Calculated properties

formula; system; method; remark; result
InGaZnO4 (amorphous, bare surface); "O atom (in HO2; bonded to H and O, and to Zn of the surface) of reacted H2O2 (split into HO2 (on Zn) and H (on O)), surface coverage 0.86 nm⁻²"; HSE06 ΔSCF on r2SCAN+rVV10 geometries; "not checked against measurements; one small patch, and a learned potential made the glass; other products may be lower; less sure, as electrons probably drifted into a level that the hole pulls down"; O 1s XPS chemical shift vs. O bonded to both H and O in the free H2O2 molecule -0.70 eV
solution-phase reaction H2O + Hf(OH)3(NH2) → NH3 + Hf(OH)4 (solvent: water); pure water as a continuum only, non-dissociated solutes at 1 mol/L; ωB97M-V/SMD//B3LYP-D4; checked against only a few measurements; "free energy of reaction ΔGr (T = 25 °C) -81.3 kJ/mol; electronic reaction energy ΔE -55.3 kJ/mol"
the aqueous equilibrium [Co(H2O)6]²⁺ + CHN4⁻ ⇌ [Co(CHN4)(H2O)5]⁺ + H2O; ligand, in any protonation state: tetrazolate; r2SCAN-D4/SMD//B3LYP-D4 with no outer waters; "the same calculation in ωB97M-V/SMD missed its lab check; the method's mean absolute error on like measurements is 8.8 log units"; log₁₀ K_bind (25 °C) 6.6
interstitial H near the interface of Al2O3 on As-terminated In0.5Ga0.5As(001); 9.2 Å into the In0.5Ga0.5As from interface 1, the upper As-terminated (001) face of In0.5Ga0.5As against Al2O3, bonded to 1 As + 1 In at charge +1, bonded to 1 Ga at charge -1; HISS; "one site in one model; one charge is only metastable; the same calculation in HSE06 missed its lab check"; ε(+1/0) − E_VBM, In0.5Ga0.5As 1.30 eV